Simulation summary

* LiTeO2Br (P21/m): r2SCAN+rVV10 O 2p orbital occupancy per atom 5.0, band center ε_2p − E_VBM of occupied O states -3.64 eV
* Ba2PdBi3 intermetallic (Pmm2): r2SCAN+rVV10 Bi 6p orbital occupancy per atom 3.9, EF-referenced center of mass of the occupied Bi 6p partial DOS -2.15 eV
* L21 LuAu2In: r²SCAN Lu 5d orbital occupancy per atom 2.3, EF-referenced center of mass of the occupied Lu 5d partial DOS -3.24 eV, Lu 4f orbital occupancy per atom 14, EF-referenced center of mass of the occupied Lu 4f partial DOS -5.36 eV, Au 5d orbital occupancy per atom 9.6, EF-referenced center of mass of the occupied Au 5d partial DOS -5.03 eV
* Y3FeAl3Sn2 (P-62m): r²SCAN Y 4d orbital occupancy per atom 2.2, EF-referenced center of mass of the occupied Y 4d partial DOS -2.18 eV, Fe 3d orbital occupancy per atom 6.9, EF-referenced center of mass of the occupied Fe 3d partial DOS -1.90 eV, Al 3p orbital occupancy per atom 2.2, EF-referenced center of mass of the occupied Al 3p partial DOS -3.07 eV
* BaMg3Pt2 (C2/m): r²SCAN Ba 5p orbital occupancy per atom 6.0, EF-referenced center of mass of the occupied Ba 5p partial DOS -13.79 eV, Pt 5d orbital occupancy per atom 9.5, EF-referenced center of mass of the occupied Pt 5d partial DOS -3.13 eV
* Mg2MnRuAs2 (Ibam): r²SCAN Mn 3d orbital occupancy per atom 5.7, EF-referenced center of mass of the occupied Mn 3d partial DOS -3.01 eV, Ru 4d orbital occupancy per atom 7.7, EF-referenced center of mass of the occupied Ru 4d partial DOS -2.38 eV, As 4s orbital occupancy per atom 1.7, EF-referenced center of mass of the occupied As 4s partial DOS -12.13 eV
* Ni5GaBi intermetallic (P4/mmm): r²SCAN Ni 3d orbital occupancy per atom 8.9, EF-referenced center of mass of the occupied Ni 3d partial DOS -1.82 eV, Ga 4s orbital occupancy per atom 1.3, EF-referenced center of mass of the occupied Ga 4s partial DOS -7.83 eV, Ga 4p orbital occupancy per atom 2.6, EF-referenced center of mass of the occupied Ga 4p partial DOS -4.30 eV
* Tl3NpSb2Se6 (C2/m): r2SCAN+rVV10 Sb 5s orbital occupancy per atom 1.9, band center ε_5s − E_VBM of occupied Sb states -8.57 eV, Sb 5p orbital occupancy per atom 2.4, Se 4p orbital occupancy per atom 4.5, band center ε_4p − E_VBM of occupied Se states -2.88 eV
* TiTaSe4 (P2/m): r2SCAN+rVV10 Ti 3d orbital occupancy per atom 2.7, EF-referenced center of mass of the occupied Ti 3d partial DOS -3.00 eV, Ta 5d orbital occupancy per atom 3.8, Se 4p orbital occupancy per atom 4.4, EF-referenced center of mass of the occupied Se 4p partial DOS -3.44 eV
* barium iridium platinum nitride (Ba2IrPtN) (P4/mmm): r2SCAN+rVV10 N 2p orbital occupancy per atom 4.1, EF-referenced center of mass of the occupied N 2p partial DOS -4.64 eV
* TiAuGa2 intermetallic (Cmcm): r²SCAN Ga 4p orbital occupancy per atom 2.3, EF-referenced center of mass of the occupied Ga 4p partial DOS -3.98 eV
* nickel platinum germanide (Ni2Pt5Ge) (Pbam): r²SCAN Ge 4p orbital occupancy per atom 2.8, EF-referenced center of mass of the occupied Ge 4p partial DOS -5.44 eV
* Ti4PTe5 (C2/m): r²SCAN Te 5p orbital occupancy per atom 4.4, EF-referenced center of mass of the occupied Te 5p partial DOS -2.83 eV
* Mg4GaBi2 intermetallic (P1): r²SCAN Ga 4s orbital occupancy per atom 1.6, EF-referenced center of mass of the occupied Ga 4s partial DOS -6.36 eV, Ga 4p orbital occupancy per atom 3.5, EF-referenced center of mass of the occupied Ga 4p partial DOS -2.40 eV, Bi 6s orbital occupancy per atom 1.9, EF-referenced center of mass of the occupied Bi 6s partial DOS -11.12 eV
* zirconium nickel tin antimonide (Zr2Ni2SnSb) (I-42d): r²SCAN Zr 4d orbital occupancy per atom 3.2, EF-referenced center of mass of the occupied Zr 4d partial DOS -3.20 eV, Ni 3d orbital occupancy per atom 8.9, EF-referenced center of mass of the occupied Ni 3d partial DOS -3.06 eV, Sn 5s orbital occupancy per atom 1.3, EF-referenced center of mass of the occupied Sn 5s partial DOS -8.88 eV
* TiRhCuIn intermetallic (F-43m): r²SCAN In 5s orbital occupancy per atom 1.2, EF-referenced center of mass of the occupied In 5s partial DOS -6.73 eV, In 5p orbital occupancy per atom 2.6, EF-referenced center of mass of the occupied In 5p partial DOS -3.30 eV